DFT results

rhombohedral Cd5Sn3Se8 [R-3m, rhombohedral], (0001) biaxial strain, ε = -3% by r2SCAN meta-GGA => volume 23.8 Å³ per atom
tetragonal Co2NiMgN [P4/mmm, tetragonal] by WC => calculated band gap 0.00 eV
tetragonal Sc4RuCo [I422, tetragonal] by GGA-PBEsol => elastic constant C33 170.0 GPa, elastic constant C44 10.04 GPa, Poisson's ratio (Hill average) 0.386, longitudinal speed of sound in a polycrystal 5.075 km/s, transverse speed of sound in a polycrystal 2.188 km/s, elastic Debye temperature 277.9 K
NbV2RuN4 [P3m1] by HSE12s => density of states within about 0.2 eV of the Fermi level 0.519 states/eV per atom